[a mean-field microkinetic model on optB88-vdW//rev-vdW-DF2 (worse than guessing on published processes)] thermal atomic layer deposition of Ru on Ru(0001) using [RuCl2(CO)3]2, O2 and H2, pulsed in that order, doses: 10 Pa for 2 s then 100 Pa for 10 s then 100 Pa for 10 s, with 5 s purges (remark: this model missed its lab check; the model has no sink for the precursor's carbon, so any that stays limits growth; unlimited, CVD-like growth from an endless supply of gas, with solid RuO2 favoured): net Ru GPC at 400 °C = 12 atoms/nm²